Computed values

| Formula | Case | Theory | Remark | Result |
|---|---|---|---|---|
| β-tin selenide | [100] axis strained uniaxially by -1% | rev-vdW-DF2 | - | energy relative to the unstrained structure 0.518 meV atom⁻¹; applied uniaxial stress (σ > 0 for tension) -0.599 GPa |
| VSeTe | 2D slab | DFT-LDA | doubtful | work function Φ 5.3 eV |